DFT results

Calculations on a (010) thin film of O1 Zr2 (roughly 8 Å in thickness, outermost Zr sites occupied by Ti) with PBEsol+U yield a density of electronic states g(E) within roughly 0.2 eV on either side of the Fermi level of 0.543 states/eV per atom, a near-EF spin polarization of 22.20 % and a highest spin moment of any atom of 1.289 μB.

With r²SCAN+D3(BJ), we obtain for a (11-20) slab of Ag1 Ga2 Pd2 Sc1 [P-3m1, No. 164] (t_film = 8.8 Å) a density of electronic states g(E) within roughly 0.2 eV on either side of the Fermi level of 0.445 states/eV per atom.

With DFT (r2SCAN), we obtain for a (110) slab of C2 Nb1 Ti1 [P4/mmm, No. 123] (t_film = 4.4 Å) a density of electronic states g(E) within roughly 0.2 eV on either side of the Fermi level of 0.342 states/eV per atom.

With DFT-PBEsol, we obtain for a (11-20) slab of B2 C2 Hf1 Sr1 [P-3m1, No. 164] (t_film = 8.9 Å) a density of electronic states g(E) within roughly 0.2 eV on either side of the Fermi level of 0.354 states/eV per atom.

With hybrid DFT (HSE06), we obtain for the (001) surface of Ba3Au2Ge4 [C2/m] (9.0 Å film) a density of electronic states g(E) within roughly 0.2 eV on either side of the Fermi level of 0.551 states/eV per atom.

Calculations on a (010) slab of Ca2 In1 Pt2 [C2/c, No. 15] (t_film = 11.3 Å) with DFT (r2SCAN) yield a density of electronic states g(E) within roughly 0.2 eV on either side of the Fermi level of 0.430 states/eV per atom.

With DFT-PBEsol, we obtain for a (11-20) slab of C2 Hf1 Ta1 V1 [R3m, No. 160] (t_film = 4.7 Å) a density of electronic states g(E) within roughly 0.2 eV on either side of the Fermi level of 0.585 states/eV per atom.

With HSEsol, we obtain for Cu4 Ni4 Pd1 [I4/mmm, No. 139] a density of electronic states g(E) within roughly 0.2 eV on either side of the Fermi level of 0.344 states/eV per atom, a near-EF spin polarization of -32.61 % and a highest spin moment of any atom of 0.742 μB.